Computed values

Task: estimate the DFT-PBE result for CuGaS2 (copper gallium sulfide) in R3m.
Answer: energy relative to the I-42d structure 175.0 meV/atom